Compound; Space group; System; Functional; Remark; Result
CrIr3; No. 10; -; MS1; not the ground state; "density of electronic states g(E) within roughly 0.4 eV on either side of the Fermi level 0.750 states/eV per atom; largest atomic spin magnetic moment 1.992 μ_B"
PdSnS2; No. 166; -; DFT-PBEsol; without LO-TO splitting; ω_max(Γ) 227 cm-1
As2SSe2; No. 166; +1.5% (0001) biaxial strain; vdW-DF-cx; -; softest optical mode frequency at q = 0 (negative if unstable) 62.49 cm-1
RbAgBr2; No. 166; -; RPA@r2SCAN; -; ΔHf -1.3 eV/atom
PbSn4SeTe4; No. 107; +3% (100) biaxial strain; DFT-r2SCAN; -; "cell length c 33.02 Å; density 6.265 g/cm3; average nearest-neighbor distance ⟨dNN⟩ 2.968 Å; minimum first-shell distance around Te 2.981 Å; longest center-to-vertex distance in the Te coordination polyhedron 3.829 Å; out-of-plane strain normal to (100) -1.910 %"
ScAlGe; Cmcm; -; DFT-PBEsol; -; ΔHf -0.7 eV/atom
NbSi2C3; No. 186; -; MS-PBEl; -; theoretical VBM–CBM gap 0.0 eV
InAl3AsSb3; No. 8; +3% (001) biaxial strain; DFT-PBEsol; -; softest optical mode frequency at q = 0 (negative if unstable) 40.53 cm-1